When an O atom (bonded to 2 In and 1 Ga at 1.91 to 2.10 Å) in amorphous InGaZnO4 generated with a cooling rate of 270 K/ps (sample 4, generated by quenching, no defect introduced) is calculated with LAK on r²SCAN geometries (remark: such values missed their lab check; a learned potential made the glass), the ¹⁷O QCC (C_Q) is 4.58 MHz.